Calculated properties

formula & system & functional & remark & result \\
\hline
SiBr4 adsorbed on Si-terminated C49-TiSi2(021) (axes a < c < b) & - & optB88-vdW//rev-vdW-DF2 & the same calculation in rev-vdW-DF2 missed its lab check & Ead (negative = bound) -0.56 eV; formation energy E_f with respect to gaseous HBr, SiH4 and H2 -3.65 eV \\
SiH4 on α-cristobalite SiO2(101) with 4.9 Si-CH3/nm² & 0.61 intact molecules per nm² & r2SCAN+rVV10 & not checked against measurements & energy of adsorption, negative when adsorption is favorable -0.16 eV \\
MoO2I2 adsorbed on Si-terminated tetragonal MoSi2(112) & - & r2SCAN+rVV10//rev-vdW-DF2 & the same calculation in rev-vdW-DF2 missed its lab check; the surface itself rearranges; some starts fell apart, so it may be short-lived & Ead (negative = bound) -3.78 eV; ΔEf [Mo(s), HI(g), H2O(g), H2(g) reference] -4.19 eV \\
Pt(MeCp)Me3 adsorbed on amorphous HfO2 with 6.7 OH per nm² & coverage 0.84 per nm², intact & RPBE-D3//r2SCAN+rVV10 & not checked against measurements; one small patch, and a learned potential made the glass & energy of adsorption, negative when adsorption is favorable -1.11 eV \\
N2O adsorbed on the hydroxylated anatase TiO2 (001) surface (4.7 terminal OH nm⁻²) & 0.78 intact molecules per nm² & ωB97M-V//r2SCAN+rVV10 & not checked against measurements; the real surface's reconstruction is left out & energy of adsorption, negative when adsorption is favorable -0.36 eV \\
tricarbonyl(2,3-dimethylbutadiene)ruthenium adsorbed on amorphous Al2O3 with 7.2 OH per nm² & 0.90 intact molecules per nm² & HSE06-D3//r2SCAN+rVV10 & not checked against measurements; one small patch, and a learned potential made the glass; the surface is metastable, as it has a lower form & energy of adsorption, negative when adsorption is favorable -1.04 eV \\
HBr/In0.5Ga0.5As(110), clean surface & 0.69 intact molecules per nm² & rev-vdW-DF2//r2SCAN+rVV10 & the same calculation in r2SCAN+rVV10 missed its lab check; the alloy is an ordered stand-in; at best metastable, as a reacted form is lower in r2SCAN+rVV10 & energy of adsorption, negative when adsorption is favorable -0.34 eV \\
XeF2 adsorption on Si(100)-2×1 with a single F on each atom of every dimer & 0.85 intact molecules per nm² & RPBE-D3//r2SCAN+rVV10 & not checked against measurements; at best metastable, as a reacted form is lower in r2SCAN+rVV10 & energy of adsorption, negative when adsorption is favorable -0.43 eV \\
chd adsorbed on Ru(0001) precovered with 9.8 O per nm² & 1.02 nm² cell, chd: 1,3-cyclohexadiene & rev-vdW-DF2 & this method missed its lab check on clean surfaces; the layer rearranges into a higher form than its reference, and a lower one may exist & Ead (negative = bound) -1.48 eV; coverage-induced change in adsorption energy from the clean surface (positive if weaker) 0.99 eV \\
H2 on amorphous Si3N4 bearing NH2 and NH at 4.3 and 4.3 per nm², respectively & 0.86 intact molecules per nm² & r2SCAN+rVV10 & not checked against measurements; one small patch, and a learned potential made the glass; the surface is metastable, as it has a lower form & energy of adsorption, negative when adsorption is favorable -0.10 eV \\
RuCp2 adsorbed on bare MgO(100) & 0.71 intact molecules per nm² & HSE06-D3//r2SCAN+rVV10 & not checked against measurements & energy of adsorption, negative when adsorption is favorable -0.88 eV \\
CH3Cl(ads) on nitrogen-terminated ε-TaN(10-11) & - & r2SCAN+rVV10//rev-vdW-DF2 & the same calculation in rev-vdW-DF2 missed its lab check & Ead (negative = bound) -1.26 eV; formation energy E_f with respect to gaseous CH4, HCl and H2 -0.32 eV \\
Si2H6 adsorbed on Mo(110) precovered with 1.7 (CH3)3CN per nm² & 1.75 nm² cell & rev-vdW-DF2 & this method missed its lab check on clean surfaces; an adsorbed state may be short-lived; only a state on top of the layer, and a chemisorbed one may have been missed; it may split as it lands & Ead (negative = bound) -0.30 eV \\
AlMe2Cl adsorbed on Ge(100)-(2×1), with one SH and one H on each dimer, and every SH on the same side of the row & 0.78 intact molecules per nm² & RPBE-D3//r2SCAN+rVV10 & not checked against measurements; counts from the monomer, though the vapour can be largely dimers & energy of adsorption, negative when adsorption is favorable -0.93 eV \\
O2 on Rh(211) with 16.9 preadsorbed O atoms per nm² & supercell area of 1.07 nm² & r2SCAN+rVV10//rev-vdW-DF2 & the same calculation in rev-vdW-DF2 missed its lab check on clean surfaces; the surface itself rearranges; the energy of spin polarization is rev-vdW-DF2's; the layer rearranges into a higher form than its reference, and a lower one may exist; the layer has a lower arrangement that the search missed; may include a further rebuilding of the surface; the layer is metastable; the slab's lower magnetic state isn't used & Ead (negative = bound) -2.27 eV \\
CH2CHCHCH2 on Ir(211) & - & r2SCAN+rVV10//rev-vdW-DF2 & the same calculation in rev-vdW-DF2 missed its lab check & Ead (negative = bound) -3.80 eV; formation energy referenced to gas-phase CH4 and H2 1.55 eV \\